1. CH4 adsorbed on bare Ru(10-10), coverage 1.09 per nm², intact: rev-vdW-DF2 (remark: the same calculation in r2SCAN+rVV10 missed its lab check) ΔE_ads (negative means binding) -0.25 eV